Ti2Pd9Ge in P4/mmm
functional: r²SCAN
unscreened plasma frequency: 1.90 eV
Fermi-surface rms average of vF: 3.39 ×10⁵ m/s
ρ0λ product: 50.8 ×10⁻¹⁶ Ω m²
minimum unscreened plasma frequency: 1.44 eV
maximum plasma frequency: 2.09 eV
best-axis ρλ: 43.0 ×10⁻¹⁶ Ω m²

Ni2Be4Si in P63mc
functional: r²SCAN
unscreened plasma frequency: 2.46 eV
Fermi-surface rms average of vF: 4.70 ×10⁵ m/s
ρ0λ product: 43.1 ×10⁻¹⁶ Ω m²
minimum unscreened plasma frequency: 2.43 eV
maximum plasma frequency: 2.48 eV
best-axis ρλ: 41.2 ×10⁻¹⁶ Ω m²

Ba3Ga2Si2 in Immm
functional: r²SCAN
unscreened plasma frequency: 2.21 eV
Fermi-surface rms average of vF: 4.10 ×10⁵ m/s
ρ0λ product: 42.3 ×10⁻¹⁶ Ω m²
minimum unscreened plasma frequency: 0.75 eV
maximum plasma frequency: 3.11 eV
best-axis ρλ: 22.6 ×10⁻¹⁶ Ω m²

Zr2RhAs in P21/m
functional: r²SCAN
unscreened plasma frequency: 3.35 eV
Fermi-surface rms average of vF: 3.36 ×10⁵ m/s
ρ0λ product: 16.2 ×10⁻¹⁶ Ω m²
minimum unscreened plasma frequency: 2.95 eV
maximum plasma frequency: 3.65 eV
best-axis ρλ: 14.0 ×10⁻¹⁶ Ω m²

BaCaInN in Cmcm
functional: r2SCAN+rVV10
unscreened plasma frequency: 2.29 eV
Fermi-surface rms average of vF: 3.93 ×10⁵ m/s
ρ0λ product: 41.8 ×10⁻¹⁶ Ω m²
minimum unscreened plasma frequency: 0.41 eV
maximum plasma frequency: 3.07 eV
best-axis ρλ: 26.1 ×10⁻¹⁶ Ω m²

BaPtPb3 in I4mm
functional: r²SCAN
unscreened plasma frequency: 4.10 eV
Fermi-surface rms average of vF: 7.25 ×10⁵ m/s
ρ0λ product: 22.2 ×10⁻¹⁶ Ω m²
minimum unscreened plasma frequency: 3.34 eV
maximum plasma frequency: 4.43 eV
best-axis ρλ: 19.7 ×10⁻¹⁶ Ω m²

Tl2AgNpBr8 in P2/m
functional: r2SCAN+U
unscreened plasma frequency: 1.18 eV
Fermi-surface rms average of vF: 1.94 ×10⁵ m/s
ρ0λ product: 76.2 ×10⁻¹⁶ Ω m²
minimum unscreened plasma frequency: 0.88 eV
maximum plasma frequency: 1.62 eV
best-axis ρλ: 45.4 ×10⁻¹⁶ Ω m²

Ba4Pd3Zn in Pmm2
functional: r²SCAN
unscreened plasma frequency: 2.55 eV
Fermi-surface rms average of vF: 3.82 ×10⁵ m/s
ρ0λ product: 32.6 ×10⁻¹⁶ Ω m²
minimum unscreened plasma frequency: 2.01 eV
maximum plasma frequency: 3.05 eV
best-axis ρλ: 25.8 ×10⁻¹⁶ Ω m²

Ta2PdSe6 in C2/m
functional: r2SCAN+rVV10
unscreened plasma frequency: 1.58 eV
Fermi-surface rms average of vF: 3.63 ×10⁵ m/s
ρ0λ product: 81.8 ×10⁻¹⁶ Ω m²
minimum unscreened plasma frequency: 0.28 eV
maximum plasma frequency: 2.56 eV
best-axis ρλ: 32.9 ×10⁻¹⁶ Ω m²

Y2Pd9Ag in P4/mmm
functional: r²SCAN
unscreened plasma frequency: 3.65 eV
Fermi-surface rms average of vF: 3.22 ×10⁵ m/s
ρ0λ product: 15.0 ×10⁻¹⁶ Ω m²
minimum unscreened plasma frequency: 3.11 eV
maximum plasma frequency: 3.90 eV
best-axis ρλ: 14.1 ×10⁻¹⁶ Ω m²

Hf5P6 in C2/m
functional: r²SCAN
unscreened plasma frequency: 4.52 eV
Fermi-surface rms average of vF: 7.23 ×10⁵ m/s
ρ0λ product: 17.9 ×10⁻¹⁶ Ω m²
minimum unscreened plasma frequency: 4.26 eV
maximum plasma frequency: 4.70 eV
best-axis ρλ: 16.6 ×10⁻¹⁶ Ω m²

Tb2Ni2Sn in Immm
functional: r²SCAN
unscreened plasma frequency: 3.52 eV
Fermi-surface rms average of vF: 3.86 ×10⁵ m/s
ρ0λ product: 16.6 ×10⁻¹⁶ Ω m²
minimum unscreened plasma frequency: 2.93 eV
maximum plasma frequency: 3.85 eV
best-axis ρλ: 14.7 ×10⁻¹⁶ Ω m²

NiAuS2 in P63/mmc
functional: r²SCAN
unscreened plasma frequency: 2.41 eV
Fermi-surface rms average of vF: 3.11 ×10⁵ m/s
ρ0λ product: 31.4 ×10⁻¹⁶ Ω m²
minimum unscreened plasma frequency: 0.80 eV
maximum plasma frequency: 2.89 eV
best-axis ρλ: 21.9 ×10⁻¹⁶ Ω m²

Ca2Fe6P5 in I4/mmm
functional: r²SCAN
unscreened plasma frequency: 1.65 eV
Fermi-surface rms average of vF: 2.23 ×10⁵ m/s
ρ0λ product: 43.9 ×10⁻¹⁶ Ω m²
minimum unscreened plasma frequency: 1.46 eV
maximum plasma frequency: 1.99 eV
best-axis ρλ: 37.9 ×10⁻¹⁶ Ω m²

La3Pd5 in Cmcm
functional: r²SCAN
unscreened plasma frequency: 2.82 eV
Fermi-surface rms average of vF: 3.86 ×10⁵ m/s
ρ0λ product: 25.4 ×10⁻¹⁶ Ω m²
minimum unscreened plasma frequency: 2.75 eV
maximum plasma frequency: 2.86 eV
best-axis ρλ: 24.5 ×10⁻¹⁶ Ω m²

Sr2Rh3PdSb4 in P-4m2
functional: r²SCAN
unscreened plasma frequency: 4.12 eV
Fermi-surface rms average of vF: 5.25 ×10⁵ m/s
ρ0λ product: 16.2 ×10⁻¹⁶ Ω m²
minimum unscreened plasma frequency: 2.78 eV
maximum plasma frequency: 4.65 eV
best-axis ρλ: 12.5 ×10⁻¹⁶ Ω m²

Y2CoNi in P21/m
functional: r²SCAN
unscreened plasma frequency: 2.10 eV
Fermi-surface rms average of vF: 2.57 ×10⁵ m/s
ρ0λ product: 30.7 ×10⁻¹⁶ Ω m²
minimum unscreened plasma frequency: 1.95 eV
maximum plasma frequency: 2.23 eV
best-axis ρλ: 27.6 ×10⁻¹⁶ Ω m²

LaSc3Ag2 in P4/mmm
functional: r²SCAN
unscreened plasma frequency: 3.36 eV
Fermi-surface rms average of vF: 3.64 ×10⁵ m/s
ρ0λ product: 16.7 ×10⁻¹⁶ Ω m²
minimum unscreened plasma frequency: 1.85 eV
maximum plasma frequency: 3.90 eV
best-axis ρλ: 12.6 ×10⁻¹⁶ Ω m²

PbMgOsO6 in P312
functional: r²SCAN
unscreened plasma frequency: 1.01 eV
Fermi-surface rms average of vF: 2.76 ×10⁵ m/s
ρ0λ product: 142 ×10⁻¹⁶ Ω m²
minimum unscreened plasma frequency: 0.99 eV
maximum plasma frequency: 1.06 eV
best-axis ρλ: 126 ×10⁻¹⁶ Ω m²

SrAg8In4 in I4/mmm
functional: r²SCAN
unscreened plasma frequency: 5.40 eV
Fermi-surface rms average of vF: 8.77 ×10⁵ m/s
ρ0λ product: 15.9 ×10⁻¹⁶ Ω m²
minimum unscreened plasma frequency: 4.84 eV
maximum plasma frequency: 6.36 eV
best-axis ρλ: 11.8 ×10⁻¹⁶ Ω m²

SrY5 in Cm
functional: r²SCAN
unscreened plasma frequency: 1.60 eV
Fermi-surface rms average of vF: 1.81 ×10⁵ m/s
ρ0λ product: 38.7 ×10⁻¹⁶ Ω m²
minimum unscreened plasma frequency: 0.81 eV
maximum plasma frequency: 2.22 eV
best-axis ρλ: 21.5 ×10⁻¹⁶ Ω m²

NiPdTe4 in P2/m
functional: r2SCAN+rVV10
unscreened plasma frequency: 4.69 eV
Fermi-surface rms average of vF: 6.26 ×10⁵ m/s
ρ0λ product: 15.3 ×10⁻¹⁶ Ω m²
minimum unscreened plasma frequency: 4.30 eV
maximum plasma frequency: 5.04 eV
best-axis ρλ: 13.8 ×10⁻¹⁶ Ω m²

La2Ni16In in R3m
functional: r²SCAN
unscreened plasma frequency: 2.64 eV
Fermi-surface rms average of vF: 1.85 ×10⁵ m/s
ρ0λ product: 17.5 ×10⁻¹⁶ Ω m²
minimum unscreened plasma frequency: 2.38 eV
maximum plasma frequency: 2.76 eV
best-axis ρλ: 16.4 ×10⁻¹⁶ Ω m²

RhAu3Zn7 in Cmcm
functional: r²SCAN
unscreened plasma frequency: 5.72 eV
Fermi-surface rms average of vF: 8.42 ×10⁵ m/s
ρ0λ product: 13.4 ×10⁻¹⁶ Ω m²
minimum unscreened plasma frequency: 5.45 eV
maximum plasma frequency: 6.21 eV
best-axis ρλ: 10.7 ×10⁻¹⁶ Ω m²